First-principles data

## monoclinic GeTiO4 (space group P2_1)
SevenNet-0 (machine-learned potential) results
formation enthalpy: -2.4 eV per atom

## hexagonal Pd2RuNiGe2 (space group P-6m2)
GGA-PBEsol results
formation enthalpy: -0.3 eV per atom

## monoclinic Al4TeSeS2 (space group Pm)
rSCAN results
remark: doubtful: it includes the strain energy of another functional's geometry
formation enthalpy: -0.8 eV per atom

## tetragonal In4PSb3 (space group P-4m2)
WC results
formation enthalpy: -0.1 eV per atom

## cubic KHgCl3 (space group Pm-3m)
GGA-PBE results
formation enthalpy: -1.1 eV per atom
expt.: KHgCl3 (phase not stated): formation enthalpy = -671.1 kJ/mol, or -1.391 eV/atom

## orthorhombic Ni2Sb3O7 (space group Cmc2_1)
PBE+U results
formation enthalpy: -1.4 eV per atom

## monoclinic AgCd2GaO4 (space group P2/m)
GGA-PBEsol results
formation enthalpy: -1.0 eV per atom

## tetragonal TaBi2SbO10 (space group P4mm)
GGA-PBEsol results
formation enthalpy: -1.2 eV per atom